DFT results

formula & case & theory & remark & result \\
\hline
pristine α-Al$_{2}$O$_{3}$(0001) & surface Al atom (bonded to 3 O, and to O of the adsorbate; 0.4 Å above the adsorbate-free surface's top heavy atom) beside reacted hexafluoroacetylacetone (enol) (split into C5HF6O2 (on Al) and H (on O)), coverage 0.73 per nm² & r2SCAN ΔSCF on r2SCAN+rVV10 geometries & its lab check passed, but had no case like this; its calibration, in a metal, may not carry over; other products may be lower & core-level Al 2p3/2 binding energy (from the vacuum level of the adsorbate-free surface, calibrated to one measured line) 79.45 eV \\
AlN(10$\bar{1}$0) with one NH$_{2}$ adsorbed at each top-layer Al site and one H at each top-layer N site & surface Al atom (bonded to 4 N; 1.7 Å below the surface's top heavy atom; one of 6 alike) & r2SCAN ΔSCF on r2SCAN+rVV10 geometries & its lab check passed, but had no case like this; its calibration, in a metal, may not carry over & core-level Al 2p3/2 binding energy (from the vacuum level, calibrated to one measured line) 77.46 eV \\
pristine NiAl(110) & Al atom (bonded to 3 C, and to 2 Ni and Al of the surface) of intact adsorbed AlEt3, coverage 1.08 per nm² & r2SCAN ΔSCF on r2SCAN+rVV10 geometries & its lab check passed, but had no case like this; its calibration, in a metal, may not carry over & core-level Al 2p3/2 binding energy (from the Fermi level, calibrated to one measured line) 72.28 eV \\
adsorbate-free Al (111) facet & surface Al atom (bonded to 9 Al, and to Cl of the adsorbate; 0.2 Å above the adsorbate-free surface's top heavy atom; one of 2 alike) beside intact adsorbed AlCl3, coverage 0.91 per nm² & PBEsol ΔSCF on r2SCAN+rVV10 geometries & its lab check passed, but had no case like this & core-level Al 2p3/2 binding energy (from the Fermi level, calibrated to one measured line) 73.06 eV; core-level Al 2p3/2 binding-energy shift (relative to the substrate's own line) 0.42 eV \\
pristine RuAl(110) & surface Al atom (bonded to 6 Ru and 4 Al, and to N of the adsorbate; level with the adsorbate-free surface's top heavy atom) beside intact adsorbed pyrrole, coverage 1.00 per nm² & r2SCAN ΔSCF on r2SCAN+rVV10 geometries & its lab check passed, but had no case like this; its calibration, in a metal, may not carry over & core-level Al 2p3/2 binding energy (from the Fermi level, calibrated to one measured line) 72.27 eV \\